Task: estimate the DFT (PBEsol) result for InSrP (P3m1, #156).
Answer: lowest optical phonon at the zone centre (negative if imaginary) 106.3 cm⁻¹